- Si–O bond cleavage by HF in the low-k organosilicate cluster model Si(OSiH3)(CH3)2-OSiH3 in aqueous solution, 3 further explicit waters, etchant at 1 mol/L, associative path: ωB97M-V/C-PCM//B3LYP-D4 (remark: this method missed its lab check) free energy of activation ΔG_act (25 °C, max. rise from reactants or any prior minimum) 101.1 kJ/mol, lg(k/s⁻¹) per bond from Eyring theory at 25 °C and c(etchant) = 1 mol/L -4.9
- Si–O bond cleavage by H3PO4 in the low-k organosilicate cluster model Si(CH3)2(OH)-OSiH3 in aqueous solution, 3 further explicit waters, etchant at 1 mol/L, an alternative to the lowest path found, associative path: r2SCAN-D4/SMD//B3LYP-D4 (remark: this method missed its lab check) free energy of activation ΔG_act (25 °C, max. rise from reactants or any prior minimum) 104.3 kJ/mol
- wet-chemical oxidation of the Ge-H bond in Ge(GeH3)(OH)2-H (cluster model for Ge) with an aqueous H2O2 solution, 3 further explicit waters, etchant at 1 mol/L, one-step oxidation: ωB97M-V/SMD//B3LYP-D4 (remark: this method missed its lab check; B3LYP-D4 and ωB97M-V disagree, so the saddle may be misplaced; probably too high, as this functional overestimates saddles with a long O-O bond; ωB97M-V's barriers for Ge and SiGe are far above those from measured etch rates) free energy of activation ΔG_act (25 °C, max. rise from reactants or any prior minimum) 161.9 kJ/mol, lg(k/s⁻¹) per bond from Eyring theory at 25 °C and c(etchant) = 1 mol/L -15.6, log_10 of the per-bond second-order Eyring rate constant (M⁻¹ s⁻¹) at 25 °C in the dilute limit -15.6
- ring opening of SiF2O(SiH2O) (a cluster model for strained SiO2) by HF in water at the Si–O bond of SiF2-O, 3 further explicit waters, etchant at 1 mol/L, a second alternative to the lowest path found, associative path: ωB97M-V/SMD//B3LYP-D4 (remark: this method missed its lab check; rough, as a constrained structure stands in for a saddle) free energy of activation ΔG_act (25 °C, max. rise from reactants or any prior minimum) 34.5 kJ/mol
- the aqueous oxidation of the Ge-Ge bond of GeF3-GeH3 (a cluster model of germanium) by H2O2, 3 further explicit waters, etchant at 1 mol/L, multistep oxidation: ωB97M-V/C-PCM//B3LYP-D4 (remark: this method missed its lab check; B3LYP-D4 and ωB97M-V disagree, so the saddle may be misplaced; ωB97M-V's barriers for Ge and SiGe are far above those from measured etch rates) free energy of activation ΔG_act (25 °C, max. rise from reactants or any prior minimum) 82.6 kJ/mol, lg(k/s⁻¹) per bond from Eyring theory at 25 °C and c(etchant) = 1 mol/L -1.7
- aqueous hydrolysis of the silicon model compound Si(SiH3)(OH)F-SiH3 at the Si-Si bond, 3 further explicit waters, in pure water, an alternative to the lowest path found, associative path: r2SCAN-D4/SMD//B3LYP-D4 (remark: this method missed its lab check) free energy of activation ΔG_act (25 °C, max. rise from reactants or any prior minimum) 76.8 kJ/mol
- cleavage of the Si–Si bond in the Si cluster model Si(OH)F2-SiH3 by HF in water, 3 further explicit waters, etchant at 1 mol/L, associative path: LC-ωPBE-D3(BJ)/SMD//B3LYP-D4 (remark: this method missed its lab check) free energy of activation ΔG_act (25 °C, max. rise from reactants or any prior minimum) 115.3 kJ/mol, lg(k/s⁻¹) per bond from Eyring theory at 25 °C and c(etchant) = 1 mol/L -7.4
- Ge–H bond oxidation by peracetic acid (PAA) in water for the Ge(SiH3)F2-H cluster model of SiGe, 3 further explicit waters, etchant at 1 mol/L, multistep oxidation: PBE0-D3(BJ)/SMD//B3LYP-D4 (remark: this method missed its lab check; ωB97M-V's barriers for Ge and SiGe are far above those from measured etch rates) free energy of activation ΔG_act (25 °C, max. rise from reactants or any prior minimum) 115.2 kJ/mol, lg(k/s⁻¹) per bond from Eyring theory at 25 °C and c(etchant) = 1 mol/L -7.4
- reaction in water of the HF2⁻ anion with the silicon nitride model compound Si(NHSiH3)3-NH2 to break the Si–N bond, 3 further explicit waters, etchant at 1 mol/L, associative path: ωB97M-V/SMD//B3LYP-D4 (remark: this method missed its lab check; ωB97M-V's Si-N barriers are far below those from measured etch rates) free energy of activation ΔG_act (25 °C, max. rise from reactants or any prior minimum) 34.3 kJ/mol, lg(k/s⁻¹) per bond from Eyring theory at 25 °C and c(etchant) = 1 mol/L 6.8, log_10 of the per-bond second-order Eyring rate constant (M⁻¹ s⁻¹) at 25 °C in the dilute limit 6.8
- the aqueous cleavage of the B-O bond of B(OH)2-OB(OH)2 (a cluster model of B2O3) by OH⁻, 3 further explicit waters, etchant at 1 mol/L, associative path: PBE0-D3(BJ)/SMD//B3LYP-D4 (remark: this method missed its lab check) free energy of activation ΔG_act (25 °C, max. rise from reactants or any prior minimum) 42.6 kJ/mol, lg(k/s⁻¹) per bond from Eyring theory at 25 °C and c(etchant) = 1 mol/L 5.3
- aqueous hydrolysis of the germanium model compound GeF3-GeH3 at the Ge-Ge bond, 3 further explicit waters, in pure water, a second alternative to the lowest path found, associative path: LC-ωPBE-D3(BJ)/SMD//B3LYP-D4 (remark: this method missed its lab check; rough, as a constrained structure stands in for a saddle; ωB97M-V's barriers for Ge and SiGe are far above those from measured etch rates) free energy of activation ΔG_act (25 °C, max. rise from reactants or any prior minimum) 197.3 kJ/mol
- cleavage of the Si–Si bond in the Si cluster model Si(OH)3-SiH3 by aqueous NH2O⁻, 3 further explicit waters, etchant at 1 mol/L, associative path: ωB97M-V/SMD//B3LYP-D4 (remark: this method missed its lab check; B3LYP-D4 and ωB97M-V disagree, so the saddle may be misplaced) free energy of activation ΔG_act (25 °C, max. rise from reactants or any prior minimum) 39.3 kJ/mol, lg(k/s⁻¹) per bond from Eyring theory at 25 °C and c(etchant) = 1 mol/L 5.9